DFT results

An isolated sheet of Ti2Sn2SSe7 (#8) (2 layers) was studied in r2SCAN+D3(BJ), where its work function equals 6.02 eV.

A (100)-oriented slab of ZrIn3 intermetallic (about 11 Å thick, with Pb for the outermost In) was studied in PBEsol, where its work function equals 3.87 eV.

Within PBEsol, the (110) surface of Nb2MoZn (P4/mmm) (9.2 Å film) is found to have a work function of 4.78 eV.

The (110) surface of Ca4YIn5 (P4/mmm) (10.7 Å film) was studied in LDA, where its work function equals 3.54 eV.

A (101)-oriented slab of Sc2ZrGa2 intermetallic (about 12 Å thick (on the ordered crystal's own axes), with In for the outermost Ga) was studied in HISS, where its work function equals 3.55 eV.

Within r²SCAN, the (100) surface plane of MnFe7 intermetallic (#65) (6.9 Å film) is found to have a work function of 3.66 eV.

The (001) surface plane of TaPt2 intermetallic (#62) (17.0 Å film) was studied in HSE06, where its work function equals 4.06 eV.

The (110) surface plane of Pd4Cu5 intermetallic (#139) (11.3 Å film) was studied in LDA, where its work function equals 5.18 eV.

Within HSE12+SOC, a (110)-oriented slab of ZrAuGa intermetallic (about 13 Å thick, with In for the outermost Ga) (remark: doubtful: this k-mesh is coarse for a metal) is found to have a work function of 4.09 eV.

The (100) surface plane of Y3GeTe2 (#71) (4.2 Å film) was studied in PBEsol, where its work function equals 3.36 eV.

Within r2SCAN+D3(BJ), the (110) surface plane of TiV4Pt5 intermetallic (#123) (3.8 Å film) is found to have a work function of 4.58 eV.

The (110) surface plane of VMo8 intermetallic (#139) (13.2 Å film) was studied in TM, where its work function equals 4.62 eV.

The (10-10) surface plane of Zr2TiAl3 intermetallic (#194) (14.0 Å film) was studied in HSE06, where its work function equals 3.87 eV.

The (110) surface of Co5Pt4Ni4 (I4/m) (13.0 Å film) was studied in r²SCAN, where its work function equals 4.47 eV.

Within HSEsol, a (0001) film of Mn2Ga2Si (about 10 Å thick (on the ordered crystal's own axes), with In for the outermost Ga) (remark: doubtful) is found to have a work function of 4.41 eV.

The (101) surface plane of La2SbO2 (#139) (3.8 Å film) was studied in vdW-DF-cx (remark: doubtful: the cells may differ in a second way, such as a distortion that only some of them made, so their differences needn't come from the stated change), where its work function equals 3.00 eV.

A (001)-oriented slab of cobalt selenide (CoSe2) (about 10 Å thick, with Te for the outermost Se) was studied in HSE06, where its work function equals 5.40 eV.

Within LDA, the (110) surface plane of VNi intermetallic (#123) (7.0 Å film) is found to have a work function of 4.60 eV.

The (100) surface of Ti5Pd (Cmmm) (8.7 Å film) was studied in r²SCAN, where its work function equals 4.23 eV.

Within r²SCAN, the (11-20) surface plane of BaZnAl2 intermetallic (#166) (8.6 Å film) is found to have a work function of 3.33 eV.

Within HISS, the (10-10) surface plane of lanthanum gallium antimonide (La6GaSb2) (#189) (14.7 Å film) is found to have a work function of 2.86 eV.

Within r²SCAN, the (001) surface of Au5Ag6Ga (Immm) (17.9 Å film) is found to have a work function of 4.53 eV.

Within r2SCAN+D3(BJ)-ATM, the (11-20) surface plane of tin phosphide (Sn3P4) (#166) (10.2 Å film) is found to have a work function of 4.59 eV.

Within HISS, the (100) surface of CaZn2Al2 (I4/mmm) (4.1 Å film) is found to have a work function of 3.59 eV.